borophosphosilicate glass with three B and two P to 14 Si (modelled as Si28B6P4O75), reaction P=O + HF → P(F)-OH of one molecule with one P=O bond, at one 1.46 Å bond picked for a low transition state and for a low product, with the attacked P bonded to 4 O, and the double bond's O to 1 P
functional: transition-state theory on r²SCAN+rVV10
remark: not checked against measurements; the glass is a bond-switching model; other bonds change too; the highest of 2 saddles; no tunnelling or back reaction
base-10 logarithm of the ZPE-inclusive rate prefactor in s⁻¹ at 900 °C: 12.8

hydrogen-free a-SiOC containing 9 at.% carbon (Si42C10O64 cell), reaction Si-O + H2 → Si-H + H-O of one molecule with one Si-O bond, at one 1.61 Å bond picked as typical, with the attacked Si bonded to 4 O, and the leaving O to 2 Si at an angle of 129° to the bond
functional: transition-state theory on r²SCAN+rVV10
remark: not checked against measurements; the glass is a bond-switching model; the attacked bond doesn't fully break; no tunnelling or back reaction
base-10 logarithm of the ZPE-inclusive rate prefactor in s⁻¹ at 25 °C: 13.0
decadic logarithm of the rate coefficient in s⁻¹ for a molecule in the site neighbouring the bond at 400 °C: -4.6
log10 of the reaction rate per bond in s⁻¹ at 400 °C, in equilibrium with the gas at 1 bar: -13.5
base-10 logarithm of the ZPE-inclusive rate prefactor in s⁻¹ at 400 °C: 12.7
decadic logarithm of the rate coefficient in s⁻¹ for a molecule in the site neighbouring the bond at 900 °C: 2.5
log10 of the reaction rate per bond in s⁻¹ at 900 °C, in equilibrium with the gas at 1 bar: -4.9

low-k organosilicate glass (SiCOH) with a 1:3 CH3:Si ratio (Si30C10O55H30 supercell), reaction Si-O + HF → Si-F + H-O of one molecule with one Si-O bond, at one 1.64 Å bond picked for a low transition state, with the attacked Si bonded to 3 O and 1 C, and the leaving O to 2 Si at an angle of 124° to the bond
functional: transition-state theory on r²SCAN+rVV10
remark: not checked against measurements; the glass is a bond-switching model; no tunnelling or back reaction
base-10 logarithm of the ZPE-inclusive rate prefactor in s⁻¹ at 900 °C: 12.2

hydrogenated amorphous silicon carbide (SiC:H) with 42% H (modelled as Si40C44H60), reaction Si-C + H2 → Si-H + H-C of one molecule with one Si-C bond, at one 2.1 Å bond picked for a low product, with the attacked Si bonded to 4 C, and the leaving C to 4 Si at angles of 98°, 109° and 128° to the bond
functional: transition-state theory on r²SCAN+rVV10
remark: not checked against measurements; the glass is a bond-switching model; other bonds change too; no tunnelling or back reaction
base-10 logarithm of the ZPE-inclusive rate prefactor in s⁻¹ at 25 °C: 12.5
decadic logarithm of the rate coefficient in s⁻¹ for a molecule in the site neighbouring the bond at 400 °C: 4.2
log10 of the reaction rate per bond in s⁻¹ at 400 °C, in equilibrium with the gas at 1 bar: -9.3
base-10 logarithm of the ZPE-inclusive rate prefactor in s⁻¹ at 400 °C: 12.3
decadic logarithm of the rate coefficient in s⁻¹ for a molecule in the site neighbouring the bond at 900 °C: 7.5
log10 of the reaction rate per bond in s⁻¹ at 900 °C, in equilibrium with the gas at 1 bar: -2.6